DFT results

According to HSEsol, the Ba2CaUO6(010) surface [P21/c] (12.2 Å slab) has a computed smallest direct gap of 3.458 eV.
At the HSE06 hybrid DFT level, the Cs2SiH6(110) surface [Fm-3m] (5.9 Å slab) shows a computed smallest direct gap of 3.256 eV.
According to GGA-PBEsol, the KNaPdSe2(110) surface [Cmc21] (14.3 Å slab) (remark: doubtful: the gap is so narrow that the bands may be crossed or inverted) has a computed smallest direct gap of 0.053 eV.
At the r2SCAN+rVV10 level, a 2D slab of ordered InTe0.5Se0.5 [P-3m1] (layer number N = 1) shows a computed smallest direct gap of 1.574 eV.
According to r2SCAN meta-GGA, a (001) thin film of CuBiO3 (~13 Å thick, indexed on the ordered crystal's axes) has a computed smallest direct gap of 0.726 eV.
According to HSE06 hybrid DFT, the InGa2AsSb2(010) surface [Imm2] (12.9 Å slab) has a computed smallest direct gap of 1.243 eV.
According to HSE06 hybrid DFT, the (11-20) surface of GaAl3As2Sb2 [P3m1] (6.3 Å film) has a computed smallest direct gap of 1.211 eV.
According to r2SCAN meta-GGA, the ScAlO3(010) surface [P21/m] (9.7 Å slab) has a computed smallest direct gap of 4.346 eV.
According to GGA-PBEsol, the (010) facet of cobaltite (CoAsS) (5.5 Å slab) has a computed smallest direct gap of 0.198 eV.
At the mBEEF level, the SrMg2P2(11-20) surface [P-3m1] (6.4 Å slab) shows a computed smallest direct gap of 1.650 eV.
According to GGA-PBEsol, the ordered GaP0.5Sb0.5(110) surface [I-42d] (16.3 Å slab) has a computed smallest direct gap of 1.052 eV.
According to MS0, the (001) surface of CsAuSe2S [C2/c] (14.1 Å film) has a computed smallest direct gap of 2.177 eV.